First-principles data

When the aqueous-phase conversion of [AsO2(C2H3O2)(OH)]⁻ to [AsO3(C2H3O2)]²⁻ with release of H⁺ (ligand, in any protonation state: acetate) is calculated with r²SCAN-D4/SMD//B3LYP-D4 with 12 explicit outer waters (remark: the same calculation in ωB97M-V/SMD missed its lab check; the method's mean absolute error on like measurements is 2.6 log units; a species may have a lower form), the pK_a at 25 °C is 6.8. When the aqueous-phase conversion of [Ta(C2H3O2)(OH)5]⁻ to [TaO(C2H3O2)(OH)4]²⁻ with release of H⁺ (ligand, in any protonation state: acetate) is calculated with ωB97M-V/SMD//B3LYP-D4 with 12 explicit outer waters (remark: this method missed its lab check; the method's mean absolute error on like measurements is 1.6 log units), the pK_a at 25 °C is 8.6 and the standard free energy of reaction (ΔG°_r, 25 °C) is 48.8 kJ/mol. We ran LC-ωPBE-D3(BJ)/SMD//B3LYP-D4 with no outer waters and a literature proton hydration energy on aqueous [Ce(C10H12N2O8)(H2O)2]⁻ ⇌ [Ce(C10H12N2O8)(OH)]²⁻ + H2O + H⁺ (ligand, in any protonation state: ethylenediaminetetraacetate) (remark: the same calculation in ωB97M-V/SMD missed its lab check; the method's mean absolute error on like measurements is 4.1 log units) and found that its pK_a at 25 °C is 14.0. We ran PBE0-D3(BJ)/SMD//B3LYP-D4 with no outer waters and a literature proton hydration energy on the aqueous equilibrium [Fe(C2H7NO)(H2O)4]²⁺ ⇌ [Fe(C2H7NO)(OH)(H2O)2]⁺ + H2O + H⁺ (ligand, in any protonation state: ethanolamine) (remark: the same calculation in ωB97M-V/SMD missed its lab check; the method's mean absolute error on like measurements is 4.1 log units) and found that its pK_a at 25 °C is 9.4. When the deprotonation of [Ca(C2O4)(H2O)6] to [Ca(C2O4)(OH)(H2O)5]⁻ and H⁺ in aqueous solution (ligand, in any protonation state: oxalate) is calculated with r²SCAN-D4/SMD//B3LYP-D4 with 12 explicit outer waters (remark: the same calculation in ωB97M-V/SMD missed its lab check; the method's mean absolute error on like measurements is 2.6 log units), the pK_a at 25 °C is 12.2. We ran r²SCAN-D4/SMD//B3LYP-D4 with 12 explicit outer waters on aqueous [As(HPO4)(OH)4]⁻ ⇌ [AsO2(HPO4)(OH)]²⁻ + H2O + H⁺ (ligand, in any protonation state: phosphate) (remark: the same calculation in ωB97M-V/SMD missed its lab check; the method's mean absolute error on like measurements is 2.6 log units) and found that its pK_a at 25 °C is -2.2. When the aqueous equilibrium [Sc(NH2OH)(H2O)6]³⁺ ⇌ [Sc(NH2O)(H2O)5]²⁺ + H2O + H⁺ (ligand, in any protonation state: hydroxylamine) is calculated with PBE0-D3(BJ)/SMD//B3LYP-D4 with no outer waters and a literature proton hydration energy (remark: the same calculation in ωB97M-V/SMD missed its lab check; the method's mean absolute error on like measurements is 4.1 log units), the pK_a at 25 °C is -2.1. We ran PBE0-D3(BJ)/SMD//B3LYP-D4 with 12 explicit outer waters on the deprotonation of [Sn(C2H3O2)(OH)3(H2O)2] to [Sn(C2H3O2)(OH)4(H2O)]⁻ and H⁺ in aqueous solution (ligand, in any protonation state: acetate) (remark: the same calculation in ωB97M-V/SMD missed its lab check; the method's mean absolute error on like measurements is 2.2 log units) and found that its pK_a at 25 °C is 3.9.